First-principles data

r²SCAN+rVV10 predicts that an individual Ni adatom on W(110) at +1.5% (tensile) in-plane biaxial strain has a nearest-neighbour distance to W at the preferred adsorption site of 2.39 Å, a h_ad at the global-minimum site (zero at the clean surface's outermost atom) of 1.73 Å, a Bader charge q in the most favorable site of -0.40 e and a magnitude of the adatom's Hirshfeld magnetic moment (spin only) at the lowest-energy site of 0.39 Bohr magnetons.